{"compound": "CaRhO6Br", "space_group": "P312, no. 149", "method": "HSE06", "lowest zone-centre optic mode frequency (negative when imaginary) [cm⁻¹]": 188.4}
{"compound": "NaSrCoH6", "space_group": "F-43m", "method": "MACE-MPA-0 (machine-learned potential)", "lowest zone-centre optic mode frequency (negative when imaginary) [cm⁻¹]": 135.5}
{"compound": "Au5SnAs2", "space_group": "Immm, no. 71", "method": "MACE-MPA-0 (machine-learned potential)", "remark": "doubtful: it relaxed to a cell whose proportions differ from the given one's by over 8%", "lowest zone-centre optic mode frequency (negative when imaginary) [cm⁻¹]": 21.32}
{"compound": "NiAuPd3Al", "space_group": "P-6m2", "method": "PET-OMat-S (machine-learned potential)", "lowest zone-centre optic mode frequency (negative when imaginary) [cm⁻¹]": -66.84}
{"compound": "LaCdPSe", "space_group": "R-3m", "method": "PBEsol", "lowest zone-centre optic mode frequency (negative when imaginary) [cm⁻¹]": 34.87}
{"compound": "Ti2N2Te", "space_group": "P-3m1", "method": "PBEsol", "lowest zone-centre optic mode frequency (negative when imaginary) [cm⁻¹]": 97.93}
{"compound": "Al5As4P", "space_group": "I-4, no. 82", "method": "PET-OMAD-S (machine-learned potential)", "lowest zone-centre optic mode frequency (negative when imaginary) [cm⁻¹]": 106.8}
{"compound": "MnRh5Cu2", "space_group": "I4/mmm, no. 139", "method": "PBEsol", "lowest zone-centre optic mode frequency (negative when imaginary) [cm⁻¹]": 129.6}
{"compound": "W2MoSi2", "space_group": "P4/mbm, no. 127", "method": "PET-OMat-S (machine-learned potential)", "lowest zone-centre optic mode frequency (negative when imaginary) [cm⁻¹]": 25.78}
{"compound": "Ca3HgO", "space_group": "Pm-3m", "method": "LDA", "lowest zone-centre optic mode frequency (negative when imaginary) [cm⁻¹]": 82.36}
{"compound": "AlB2NSb2", "space_group": "P3m1, no. 156", "method": "HSE06", "lowest zone-centre optic mode frequency (negative when imaginary) [cm⁻¹]": 66.56}
{"compound": "CrFe2Rh", "space_group": "I4/mmm, no. 139", "method": "MACE-MPA-0 (machine-learned potential)", "lowest zone-centre optic mode frequency (negative when imaginary) [cm⁻¹]": 150.9}
{"compound": "CFN", "space_group": "Imm2", "method": "rVV10", "lowest zone-centre optic mode frequency (negative when imaginary) [cm⁻¹]": 131.0}
{"compound": "Li2MnCl4", "space_group": "I-42m", "method": "MACE-MPA-0 (machine-learned potential)", "lowest zone-centre optic mode frequency (negative when imaginary) [cm⁻¹]": 75.81}
{"compound": "Be3HgS4", "space_group": "P-43m, no. 215", "method": "PBEsol", "lowest zone-centre optic mode frequency (negative when imaginary) [cm⁻¹]": 86.18, "one-third of the trace of the high-frequency dielectric tensor": 6.462, "isotropically averaged refractive index n(λ → ∞)": 2.542, "optical anisotropy Δn (ne − no)": 0.000}
{"compound": "Pb4H6Cl10Si4", "space_group": "P-1, no. 2", "method": "rVV10", "lowest zone-centre optic mode frequency (negative when imaginary) [cm⁻¹]": 21.24}
{"compound": "Ba2Ag2HfS5", "space_group": "C2/m, no. 12", "method": "PBEsol", "lowest zone-centre optic mode frequency (negative when imaginary) [cm⁻¹]": 21.93}
{"compound": "Pb3Hg2S4Se", "space_group": "I-4m2, no. 119", "method": "PET-OMat-S (machine-learned potential)", "lowest zone-centre optic mode frequency (negative when imaginary) [cm⁻¹]": -28.79}
{"compound": "Sn3SeTe2", "space_group": "P-3m1", "system": "on the lattice of Pb3SeTe2", "method": "r2SCAN", "lowest zone-centre optic mode frequency (negative when imaginary) [cm⁻¹]": -76.65}
{"compound": "CBrN", "space_group": "Pmmn, no. 59", "system": "under 1.5 GPa", "method": "HSE06+D3", "lowest zone-centre optic mode frequency (negative when imaginary) [cm⁻¹]": 54.48}
{"compound": "NaBaHgSb", "space_group": "F-43m, no. 216", "method": "PBEsol", "lowest zone-centre optic mode frequency (negative when imaginary) [cm⁻¹]": 50.93, "optical anisotropy Δn (ne − no)": 0.000}
{"compound": "NbS2", "system": "free-standing 2D crystal", "method": "r2SCAN", "lowest zone-centre optic mode frequency (negative when imaginary) [cm⁻¹]": 202.7}
{"compound": "MgZrNi", "space_group": "P-62m, no. 189", "method": "r2SCAN", "lowest zone-centre optic mode frequency (negative when imaginary) [cm⁻¹]": 93.16}
{"compound": "CePdSi", "space_group": "P63/mmc, no. 194", "method": "SevenNet-0 (machine-learned potential)", "lowest zone-centre optic mode frequency (negative when imaginary) [cm⁻¹]": 44.22}